Crystal & Space group & System & Method & Remark & Result \\
\hline
Cu₂GaAlSe₄ & I4̄ & - & PBE & - & harmonic average of the effective mass of holes over crystal directions 0.185 m_0 \\
MgZn₃O₄ & P3m1 & +2% uniaxial strain along [0001], other dimensions held & PBEsol & - & harmonic average of the effective mass of holes over crystal directions 0.604 m_0; energy relative to the unstrained structure 2.675 meV per atom; longitudinal stress in uniaxial tension (+) or compression (−) 3.940 GPa \\
Cd₃ZnS₃Se & Pm & - & GLLB-SC & - & harmonic average of the effective mass of holes over crystal directions 0.384 m_0 \\
Mg₂Hg₃STe₄ & Cm & - & SCAN & doubtful & harmonic average of the effective mass of holes over crystal directions 0.108 m_0 \\
Ge₂SiN₄ & P2₁/m & - & LDA & - & harmonic average of the effective mass of holes over crystal directions 1.447 m_0 \\
KLaZr₂O₆ & Fm3̄m & - & LDA+U & doubtful & harmonic average of the effective mass of holes over crystal directions 1.319 m_0 \\
FeAs₂ & Pnnm & - & PBEsol & doubtful: the gap is so narrow that the bands may be inverted & harmonic average of the effective mass of holes over crystal directions 0.621 m_0 \\
Cs₂Sn₂Cl₃Br₃ & P4mm & +0.8% biaxial strain in the (110) plane & PBEsol & - & harmonic average of the effective mass of holes over crystal directions 0.181 m_0; average in-plane stress (tensile positive) 0.230 GPa \\
Al4PAs3 & P-43m & - & optB88-vdW & - & harmonic average of the effective mass of holes over crystal directions 0.264 m_0; Hill shear modulus 43.89 GPa; Young's modulus (Voigt–Reuss–Hill average) 109.1 GPa; elastic stiffness coefficient c11 111.3 GPa; elastic stiffness coefficient c12 50.66 GPa \\
CdAlGaTe₄ & I4̄ & - & LAK & - & harmonic average of the effective mass of holes over crystal directions 0.344 m_0 \\
BaSrTi₂O₆ & P4/mmm & -3% biaxial strain in the (110) plane & PBE & - & harmonic average of the effective mass of holes over crystal directions 1.157 m_0; energy relative to the unstrained structure 27.71 meV per atom; average in-plane stress (tensile positive) -12.02 GPa \\
K₂AgBi & Cmcm & +1.5% uniaxial strain along [100] & PBEsol & - & harmonic average of the effective mass of holes over crystal directions 1.289 m_0 \\